Q: What does DD-PBE0 on HSE06 geometries give for an O atom occupying an As lattice site next to a S atom occupying an As lattice site (OAs–SAs) in AsGa (charge +1, spin 1/2, about Cs symmetry, nucleus: Ga with 4 As at 2.45 Å, 4.08 Å from the atom with the most spin, mean of 2 alike) (remark: this charge is never the stable one)?
A: The net spin on the atom (in its Voronoi cell) is 0.025 electrons.

Task: estimate the DD-PBE0 on HSE06 geometries result for a Sr atom occupying a La lattice site next to a vacancy on the O sublattice (SrLa–VO) in hexagonal La2O3 (charge 0, spin 1/2, on the O site with 6 La at a mean 2.73 Å, about Cs symmetry, nucleus: La with 6 O at 2.30 to 2.76 Å, 3.93 Å from the atom with the most spin, mean of 2 alike).
Answer: net spin on the atom (in its Voronoi cell) 0.129 electrons